Simulation summary

Compound & Symmetry & Case & Method & Remark & Result & experiment \\
\hline
Ni$_2$Al$_3$ & P6$_3$/mmc & - & MS2 & - & enthalpy of formation -0.3 eV atom⁻¹ & Ni2Al3 (δ, P-3m1): formation enthalpy -282.6 kJ/mol \\
Ba$_4$SiGeS$_4$Se$_4$ & Pm & -1.5% strain applied along the [010] axis & PBEsol & - & strain energy per atom 1.217 meV/atom; axial stress under uniaxial loading (tensile positive) -0.956 GPa & - \\
Y3CuZn2 & P4/mmm & - & AM05 & - & atomic volume 21 A^3/atom & - \\
MoB4 & P63/mmc & - & SCAN & doubtful: it includes the strain energy of another functional's geometry & enthalpy of formation -0.2 eV atom⁻¹ & - \\
Sn$_3$S$_2$Se$_4$ & Cm & +1.5% biaxial strain parallel to (001) & rVV10 & - & atomic volume 26 A^3/atom & - \\
HgSbP & Cm & +1.6% strain applied along the [010] axis & rVV10 & - & softest optical mode frequency at q = 0 (negative if unstable) 27.36 cm-1 & - \\
La$_2$AgCd$_3$ & P-6m2 & - & PBEsol & - & intrinsic resistivity at 300 K 57 μΩ cm & - \\
Ni$_2$CuPb & I4/mmm & - & PBEsol & - & softest optical mode frequency at q = 0 (negative if unstable) 118.2 cm-1 & - \\